According to PBEsol, the coincidence interface of Ru(0001) with N-terminated wurtzite AlN(000-1) (matched at 4:3 surface cells, rotated by 30°, AlN strained by 0.5% and 0.5%) (remark: not checked against measurements; an idealized interface; its electronic or magnetic state is unsure) has a Wcl inside Ru (interfacial Ru layer stays attached) of 6.00 J/m2.
At the RPBE level, the coincidence interface of Ru(0001) with Al-terminated α-Al2O3(0001) (matched at 3:1 surface cells, rotated by 30°, Al2O3 strained by -1.6% and -1.6%) (remark: not checked against measurements; an idealized interface; its electronic or magnetic state is unsure) shows a Wcl inside Ru (interfacial Ru layer stays attached) of 5.11 J/m2.
According to r2SCAN, the coincidence interface of Ru(0001) with N-terminated WC-type TaN(0001) (near-coincidence 16:13 cell, rotated through 13.9°, TaN layer under 2.2% and 2.2% in-plane strain) (remark: not checked against measurements; an idealized interface; its electronic or magnetic state is unsure) has a Wcl inside Ru (interfacial Ru layer stays attached) of 5.81 J/m2.